Ga-substituted SiGe (F-43m, 3.12% Ga occupancy on the Si site, 7.3×10²⁰ cm⁻³), atomically ordered alloy, neutral dopants on a regular lattice, r2SCAN cell of the dopant-free crystal, SOC off / HSE06 on r2SCAN geometries (remark: not checked against measurements) / energy of the conduction valley at L relative to the band edge (undoped host): 0.427 eV / change on doping in the energy of the conduction valley at L relative to the band edge: 0.010 eV